Calculated properties

Si2SbTe2Se (Pm)
functional: HSE06
density of states within about 0.4 eV of the Fermi energy: 0.187 states/eV per atom

orthorhombic Ni$_{5}$PtCu$_{10}$ (Cmmm)
functional: vdW-DF
remark: doubtful
density of states within about 0.4 eV of the Fermi energy: 1.040 states/eV per atom

monoclinic FeRuCo$_{16}$ (C2/m)
functional: r²SCAN
density of states within about 0.4 eV of the Fermi energy: 0.734 states/eV per atom
DOS spin polarization near E$_{F}$: -60.40 %
max. atomic spin moment m$_{s}$: 2.986 μB

Ti2W3O12 (Pbcn)
functional: WC
density of states within about 0.4 eV of the Fermi energy: 0.405 states/eV per atom
DOS spin polarization near E$_{F}$: 40.50 %
max. atomic spin moment m$_{s}$: 0.482 μB